a regular Si-O bond near the interface of HfO2 on Si(001), 0.1 Å into the Si from interface 2, the lower (001) face of Si against HfO2, total charge 0, reaction: Si-O + H2 → Si-H + H-O | r2SCAN + harmonic transition-state theory (remark: one path at one site in one model; the products have a lower arrangement; only H's modes are counted; no tunnelling; not checked against measurements) | hydrogen/deuterium rate ratio of the back reaction at 125 °C: 2.4 | hydrogen/deuterium rate ratio of the back reaction at 400 °C: 1.7
[Zr(C2O4)2(OH)(H2O)3]⁻ dissolved in water, dodecahedral, singlet, ligand bound by 4 carboxyl O; ligand, in any protonation state: oxalate | ωB97M-V/SMD//B3LYP-D4 with 12 explicit outer waters | summed IAO partial charge of the outer waters: -0.01 e
tantalum(III) nitride (TaN) in No. 225, (100) cleavage, both surfaces Ta–N terminated, initial interplanar distance 2.20 Å at the cleavage plane | r2SCAN+rVV10 on r2SCAN geometries (remark: not checked against measurements; in r2SCAN the structure is unstable, or nearly so, even before it's strained; r2SCAN probably overstates the clean faces' magnetism; the slab has begun to turn into another phase) | ideal work of separation W_sep to create two unrelaxed surfaces: 4.45 J/m2
alpha-aluminum(III) oxide in No. 167, C_Al-Cl_O, charge-state-specific ground-state geometry | DD-r2SCAN (remark: not checked against measurements) | minimum principal component of the elastic dipole tensor, charge state +2, Fermi level at the valence band maximum (positive for expansion): 6.2 eV | elastic dipole P_mid (intermediate eigenvalue, positive for outward expansion of the crystal), charge +2, EF = VBM: 16.0 eV | elastic dipole tensor, max. principal value (q = +2, EF at VBM, > 0 for expansion): 48.8 eV